DFT results

| formula | space group | functional | aggregate shear-wave velocity V$_S$ [km/s] | Debye temperature from elastic constants [K] |
|---|---|---|---|---|
| monoclinic Hg$_2$MgSTeSe | Cm | MACE-MPA-0 (machine-learned potential) | 1.405 | 150.8 |
| trigonal Sc-Mn-Rh compound Sc$_2$MnRh$_3$ | P-3m1 | DFT-r2SCAN | 2.991 | 397.9 |
| Co2NiPd2Pt5Cu6 | P1 | PET-OMat-S (machine-learned potential) | 2.053 | 289.5 |
| rhombohedral La-Y-Ni compound LaYNi$_7$ | R3m | MACE-MPA-0 (machine-learned potential) | 2.537 | 345.2 |
| orthorhombic Sr-Ca-Mg-Zn compound Sr$_2$Ca$_2$MgZn$_3$ | Fmmm | MACE-MPA-0 (machine-learned potential) | 2.152 | 230.7 |
| monoclinic Ag-Cu-Au compound Ag$_7$CuAu | Cm | EAM (force field) | 1.695 | 223.2 |
| FeCo2NiPd | P-1 | EAM (force field) | 2.351 | 343.6 |
| Zr4AsSeS4 | Cm | SevenNet-0 (machine-learned potential) | 2.374 | 280.2 |
| CsRu2AsP | Cmcm, No. 63 | DFT-r2SCAN | 2.174 | 249.9 |
| cubic zirconium titanium nickel germanide ZrTi$_3$Ni$_4$Ge$_4$ | P-43m | DFT-r2SCAN | 3.655 | 486.8 |
| monoclinic Fe$_2$Ca$_2$O$_4$BrCl | Cm | CHGNet 0.3.0 (machine-learned potential) | 2.293 | 295.2 |
| monoclinic Ga$_2$Cs$_2$AsPO | Cm | DFT-PBEsol | 2.071 | 233.1 |
| tetragonal W-Co-Ni-Pt compound W$_4$Co$_8$NiPt$_3$ | I4/mmm | MACE-MPA-0 (machine-learned potential) | 3.096 | 439.0 |
| orthorhombic lanthanum cobalt antimonide La$_4$CoSb$_2$ | Cmmm | DFT-PBEsol | 1.820 | 198.8 |
| orthorhombic Ga$_3$AlZn$_2$Se$_4$S$_4$ | P222 | DFT-PBEsol | 2.609 | 309.3 |
| monoclinic Co-Pt-Cu compound Co$_3$Pt$_2$Cu$_7$ | P2/m | EAM (force field) | 2.182 | 321.7 |